Computed values

Q: What does r2SCAN+rVV10 give for BiCdO2Br (No. 11)?
A: The density-of-states mass of the electrons is 0.55 mₑ, the electron mass in the lightest direction is 0.39 mₑ, the electron mass in the heaviest direction is 0.90 mₑ, the electrons' distance to the next band at their edge is 1.16 eV, the density-of-states mass of the holes is 3.01 mₑ and the hole mass in the lightest direction is 1.36 mₑ.

Task: estimate the PBEsol result for YAgSi (No. 62).
Answer: energy of formation -0.7 eV per atom

Task: estimate the NEVPT2 result for Al2V2Re2O15 (No. 155).
Answer: energy of Cr³⁺'s ⁴T2 band 1.94 eV and energy of Cr³⁺'s ⁴T1(F) band 2.92 eV

Task: estimate the r²SCAN result for YNiAl (P-62m).
Answer: net moment 0.0 μB per atom